First-principles data

[rev-vdW-DF2] Sc occupying a single Si vacancy 3.5 Å below the δ-Ni2Si(100) surface with Ni termination, b < a < c setting: vertical position of Sc above the clean surface's outermost atoms = -3.60 Å, off-center displacement of Sc = 0.10 Å, r(Sc–nearest Ni) = 2.45 Å, Bader charge on Sc = 1.33 e, maximum host-atom displacement = 0.21 Å
[rev-vdW-DF2] Sc in place of one Si atom 5.0 Å below the Ni/Si-terminated NiSi(010) surface, axes b < a < c: vertical position of Sc above the clean surface's outermost atoms = -4.86 Å, off-center displacement of Sc = 0.28 Å, r(Sc–nearest Ni) = 2.42 Å, r(Sc–nearest Si) = 2.79 Å, Bader charge on Sc = 1.40 e, maximum host-atom displacement = 0.41 Å